Calculated properties

We ran DFT (r2SCAN) on calcium replacing indium (6-fold site) in trigonal Ni2In3 in P-3m1, #164 (1 in 18) and found that its density of states within about 0.4 eV of the Fermi energy is 0.338 states/eV per atom.

When neutral nitrogen at an interstitial site in hexagonal PtNi6Ge in P-6m2, #187 (24-atom cell) is calculated with DFT (r2SCAN), the density of states within about 0.4 eV of the Fermi energy is 1.008 states/eV per atom, the spin polarization near the Fermi level is -39.95 % and the maximum local spin moment is 0.524 μB.

We ran r²SCAN+rVV10 on VSnO2 in R-3m and found that its density of states within about 0.4 eV of the Fermi energy is 0.444 states/eV per atom, its spin polarization near the Fermi level is 74.07 % and its maximum local spin moment is 1.657 μB.

We ran DFT (r2SCAN) on aluminum replacing tin (site 3 of 7) in monoclinic Sn7Ge3Si4 in Cm, #8 (1 in 21) and found that its density of states within about 0.4 eV of the Fermi energy is 0.114 states/eV per atom.

When the neutral chromium vacancy in tetragonal CrCo5As in P4/mmm, #123 (28-atom cell) is calculated with DFT (r2SCAN) (remark: doubtful), the density of states within about 0.4 eV of the Fermi energy is 0.910 states/eV per atom, the spin polarization near the Fermi level is -69.39 %, the total magnetization of the cell is 15.17 μB and the maximum local spin moment is 2.715 μB.

When the neutral palladium vacancy (site 5 of 5) in tetragonal Mg3Pd12Al in P4/mmm, #123 (32-atom cell) is calculated with r²SCAN+rVV10, the density of states within about 0.4 eV of the Fermi energy is 0.728 states/eV per atom.

When orthorhombic Hf3CSb in Cmcm, #63 is calculated with r²SCAN+D3(BJ)-ATM, the density of states within about 0.4 eV of the Fermi energy is 0.384 states/eV per atom.

When a neutral platinum-on-silicon antisite (6-fold site) in orthorhombic MgScPt4Si2 in Amm2, #38 (24-atom cell) is calculated with HSE12s, the density of states within about 0.4 eV of the Fermi energy is 0.297 states/eV per atom.

We ran optB88-vdW on the neutral magnesium vacancy (next to 1 Al, 10 Mg and 1 Sn) in trigonal Mg14AlSn in P312, #149 (48-atom cell) and found that its density of states within about 0.4 eV of the Fermi energy is 0.449 states/eV per atom.

We ran DFT (LDA) on sodium replacing aluminum in cubic Pt3Al (1 in 8) and found that its density of states within about 0.4 eV of the Fermi energy is 0.644 states/eV per atom.

We ran optB88-vdW on Zn substituting for Mg (next to 3 Mg, 1 Pd and 3 Rh) in Mg6Rh2Pd in P-3m1 (1 in 24) and found that its density of states within about 0.4 eV of the Fermi energy is 0.345 states/eV per atom.

We ran DFT (LDA) on Ge substituting for In in Mg2Ni3In3 in P63/mcm (1 in 12) and found that its density of states within about 0.4 eV of the Fermi energy is 0.383 states/eV per atom.

We ran rev-vdW-DF2 on monoclinic SrNi11AuB6 in Cm, #8 and found that its density of states within about 0.4 eV of the Fermi energy is 0.493 states/eV per atom.

When a neutral molybdenum-on-vanadium antisite in cubic V6MoAl in Pm-3, #200 (32-atom cell) is calculated with mBEEF, the density of states within about 0.4 eV of the Fermi energy is 0.995 states/eV per atom.

We ran r²SCAN+SOC on Y5BSe4 in I4/m and found that its density of states within about 0.4 eV of the Fermi energy is 0.329 states/eV per atom.

When a neutral Sn vacancy in Y6GaSn2 in P-62m (27-atom cell) is calculated with SOGGA11, the density of states within about 0.4 eV of the Fermi energy is 1.346 states/eV per atom.

We ran DFT (r2SCAN) on Ta3Mo5C4N4 in Cm and found that its density of states within about 0.4 eV of the Fermi energy is 0.317 states/eV per atom.

We ran HISS on palladium replacing gold (site 3 of 3) in tetragonal La2Au4CuGa3 in P-4m2, #115 (5% Pd) and found that its density of states within about 0.4 eV of the Fermi energy is 0.410 states/eV per atom.

We ran DFT (PBEsol) on the neutral tin self-interstitial in monoclinic Hf2Sn2S5Te3 in Cm, #8 (36-atom cell) and found that its density of states within about 0.4 eV of the Fermi energy is 0.243 states/eV per atom.

We ran OFR2 on niobium replacing zirconium (4-fold site) in tetragonal Zr5Ni4Al in P4/m, #83 (1 in 15) and found that its density of states within about 0.4 eV of the Fermi energy is 0.799 states/eV per atom.

We ran N12 on monoclinic Ca3Ag2Zn7 in C2/m, #12 and found that its density of states within about 0.4 eV of the Fermi energy is 0.465 states/eV per atom.

When triclinic ReWCr10 in P-1, #2 is calculated with HISS+SOC, the density of states within about 0.4 eV of the Fermi energy is 0.400 states/eV per atom.

When a neutral platinum-on-aluminum antisite (site 1 of 3) in tetragonal Sr2Pt3PdAl4 in P-4m2, #115 (30-atom cell) is calculated with DFT (PBEsol), the density of states within about 0.4 eV of the Fermi energy is 0.471 states/eV per atom.

When a neutral antimony-on-titanium antisite (next to 4 In, 2 Sb and 6 Ti) in tetragonal Ti5In2Sb in I4/mmm, #139 (32-atom cell) is calculated with DFT (r2SCAN), the density of states within about 0.4 eV of the Fermi energy is 0.740 states/eV per atom.

When the neutral tin vacancy in trigonal HfSnS2Te2 in P-3m1, #164 (24-atom cell) is calculated with optB88-vdW, the density of states within about 0.4 eV of the Fermi energy is 0.284 states/eV per atom.

When a neutral platinum-on-germanium antisite in tetragonal Zr2PtGe2 in P4/mbm, #127 (30-atom cell) is calculated with vdW-DF-cx (remark: doubtful: the average over energy may be far from the value at the Fermi level itself, and can even change the other way), the density of states within about 0.4 eV of the Fermi energy is 0.481 states/eV per atom.

When a neutral Pd-on-Al antisite (13-fold site) in LaRuPd2Al4 in R-3m (32-atom cell) is calculated with DFT (r2SCAN), the density of states within about 0.4 eV of the Fermi energy is 0.401 states/eV per atom.

When a neutral iridium-on-nickel antisite (site 1 of 3) in monoclinic IrNi5 in C2/m, #12 (36-atom cell) is calculated with DFT (r2SCAN), the density of states within about 0.4 eV of the Fermi energy is 1.076 states/eV per atom, the spin polarization near the Fermi level is -55.32 %, the total magnetization of the cell is 28.63 μB and the maximum local spin moment is 0.909 μB.

When tetragonal MgRh2Ga4 in P4_2/mnm, #136 is calculated with DFT (r2SCAN), the density of states within about 0.4 eV of the Fermi energy is 0.363 states/eV per atom.

When cobalt replacing rhodium in orthorhombic CaYRh4Ge4 in Cmmm, #65 (1 in 12) is calculated with r²SCAN+rVV10, the density of states within about 0.4 eV of the Fermi energy is 0.424 states/eV per atom.

We ran SCAN+rVV10 on the neutral aluminum vacancy in tetragonal YMn2Al2C in P4/mmm, #123 (24-atom cell) and found that its density of states within about 0.4 eV of the Fermi energy is 0.485 states/eV per atom, its spin polarization near the Fermi level is -18.07 %, its total magnetization of the cell is 12.29 μB and its maximum local spin moment is 2.157 μB.

When indium replacing platinum in MoPt2-type WPt2 (5.56% In) is calculated with DFT (r2SCAN), the density of states within about 0.4 eV of the Fermi energy is 0.511 states/eV per atom.